Simulation summary

HSEsol run on Ti3MoCuNi [I4/mmm] (remark: doubtful: the cell and its end members may not have kept one structure) finished: energy of mixing from Ti3MoCu2 and Ti3MoNi2 in the P4/mmm structure = 6.579 meV/atom